crystal  symmetry  case  theory  density [g/cm³]  cohesive energy [eV/atom]  experimental value
ε-iron monosilicide  P213  NSP calculation  r²SCAN  6.53  4.94  FeSi (P213): density 6.162 g/cm³ (X-ray)